Calculated properties

Crystal	Space group	System	Method	Result
Cd$_{4}$S$_{5}$SeZn$_{2}$	P3m1	-	PBEsol	directionally averaged hole effective mass (harmonic mean) 0.338 m0; modulus of rigidity (Hill average) 20.02 GPa; E$_{VRH}$ 54.29 GPa; elastic stiffness constant C$_{11}$ 91.81 GPa; elastic stiffness constant C$_{12}$ 46.19 GPa
Mo3WS8	Imm2	+1% uniaxial strain along [100]	PBE+D3(BJ)	directionally averaged hole effective mass (harmonic mean) 0.680 m0; energy difference ΔE with respect to the unstrained lattice 1.103 meV/atom; σ (uniaxial, tension positive) 2.144 GPa